First-principles data

r2SCAN+rVV10 run on melt-quenched amorphous Ge0.73Ga0.18Ta0.09O1.96 (remark: a learned potential made the glass) finished: mass density = 4.22 g/cm^3
hybrid DFT (HSE06) run on melt-quenched amorphous O-Si-Ca-Mg (20 at.% Si, 10 at.% Ca and 10 at.% Mg, balance O), Cr_Mg defect, mean over sites (remark: this method failed its lab check; a learned potential made the glass; HSE06 spreads holes too much in silica; the carrier often lies away from the defect) finished: trap level E_t − E_v (3+/1+) = 0.26 eV, trap depth E_c − E_t (3+/1+) = 5.47 eV
r2SCAN+rVV10 run on melt-quenched amorphous In0.36Al0.26Ga0.24Sn0.14O1.57 (remark: a learned potential made the glass; this method failed its lab check; its conductivities tend to be low) finished: κ_AF at 300 K = 0.825 W/(m K), α(300 K) = 0.331 mm²/s
DFT (r2SCAN) run on a-Fe0.66Co0.19P0.15 (remark: a learned potential made the glass) finished: mass density = 7.44 g/cm^3
r2SCAN+rVV10 run on melt-quenched amorphous silicon magnesium lanthanum oxynitride (Mg/(Si+Mg+La) = 0.39, La/(Si+Mg+La) = 0.08, N/(N+O) = 0.15) (remark: a learned potential made the glass) finished: constant-volume specific heat (harmonic approximation, 100 K) = 0.237 J g⁻¹ K⁻¹, constant-volume specific heat (harmonic approximation, 150 K) = 0.384 J g⁻¹ K⁻¹, constant-volume specific heat (harmonic approximation, 200 K) = 0.506 J g⁻¹ K⁻¹, constant-volume specific heat (harmonic approximation, 250 K) = 0.604 J g⁻¹ K⁻¹, constant-volume specific heat (harmonic approximation, 300 K) = 0.683 J g⁻¹ K⁻¹, constant-volume specific heat (harmonic approximation, 400 K) = 0.797 J g⁻¹ K⁻¹
r2SCAN+rVV10 run on melt-quenched amorphous Si-C (44 at.% C, balance Si, ρ = 2.342 g/cm³) (remark: a learned potential made the glass) finished: amorphous limit of thermal conductivity (Cahill–Pohl) at 300 K = 1.3 W/(m K), Cahill–Pohl κ_min in the high-temperature limit = 1.8 W/(m K), v_L = 8.63 km/s, transverse sound velocity = 5.56 km/s
hybrid DFT (HSE06) run on melt-quenched amorphous Se0.561As0.27Te0.099Ge0.07 (remark: a learned potential made the glass) finished: theoretical bandgap without tail states = 2.039 eV
r2SCAN+rVV10 run on melt-quenched amorphous Hf0.78Sc0.22O1.89 (remark: a learned potential made the glass) finished: constant-volume specific heat (harmonic approximation, 500 K) = 0.360 J g⁻¹ K⁻¹, constant-volume specific heat (harmonic approximation, 600 K) = 0.372 J g⁻¹ K⁻¹